We ran RPBE on the Pb6Se5 (10-1) surface (C2/m, monoclinic) (remark: relaxed again to a volume 9% larger than its try's) and found that its E_ads of CO (RPBE) is -0.03 eV.
We ran r2SCAN+rVV10 on CuC3H6S3I (P-1) and found that its modulus of rigidity (G) is 6 GPa and its Young's modulus is 17 GPa.
When Ga4MnRu5 (P4/mmm, tetragonal) is calculated with r²SCAN (remark: the magnetic order is undecided), the magnetic moment per atom is 0.00 μB per atom.
We ran r²SCAN on a neutral Ca vacancy defect (VCa) in rosiaite-type CaO6Sb2 and found that its total magnetic moment difference (cell with one vacancy minus perfect cell) is 2 μ_B.